First-principles data

hydroxylated (101) face of α-cristobalite SiO2 with 4.9 OH nm⁻² present as single silanols, band of the torsion of OH bonded to Si (one mode per cell) at the reacting site after the step Mg-O-H* + Hf(NMe2)4 → Mg-O-Hf(NMe2)3* + HNMe2 (earlier: MgCp2 binds at O-H and loses Cp as CpH, then H2O replaces the grafted group's Cp with OH, releasing CpH), 1.6 nm² cell by rev-vdW-DF2 (remark: not checked against measurements; the product may have lower forms) → absolute IR intensity A per cell (E-field perpendicular to the surface) 9.6 km/mol